DFT results

## WCl₅ on H-terminated Si(110), all top-layer Si dangling bonds capped by H, adsorbed as the whole molecule, 0.80 per square nanometre
r²SCAN+rVV10 results
shortest W-H bond length between adsorbate and surface: 2.22 angstrom
largest Δd(W-Cl) on adsorption: 0.097 angstrom